DFT results

trigonal NaBe2(BO3)F2 in P321
functional: DFT (r2SCAN)
crystal density: 2.26 g cm⁻³
E_coh per atom: 5.73 eV atom⁻¹

orthorhombic MnAu2 in Cmmm
functional: DFT-PBE
crystal density: 13.92 g cm⁻³
E_hull (compound itself excluded from the hull): 109 meV atom⁻¹
E_coh per atom: 3.32 eV atom⁻¹
density of states at the Fermi energy: 0.50 per eV per atom
measured: MnAu2 (body-centred tetragonal, I4/mmm): density = 15.33 g/cm³ (powder, Debye-Scherrer X-ray diffraction)

tetragonal TiSn2O6 in P4_2/mnm
functional: DFT-PBE
crystal density: 5.89 g cm⁻³
E_hull (compound itself excluded from the hull): 41 meV atom⁻¹
E_coh per atom: 5.43 eV atom⁻¹

rhombohedral Li3Ho2Bi3 in R-3m
functional: DFT-PBE
crystal density: 8.20 g cm⁻³
E_hull (compound itself excluded from the hull): 4 meV atom⁻¹
density of states at the Fermi energy: 0.119 per eV per atom